{"formula": "ordered InSe0.5S0.5", "sg": "P-6m2, no. 187", "case": "biaxial ε∥ = +1.6%, (0001) plane", "xc": "PBE+D3(BJ)", "V/N [A^3/atom]": 28.2}
{"formula": "HfTa2ZrSi4", "sg": "Pmm2", "case": "-2% biaxial strain in the (001) plane", "xc": "PET-OMat-S (machine-learned potential)", "V/N [A^3/atom]": 17.1}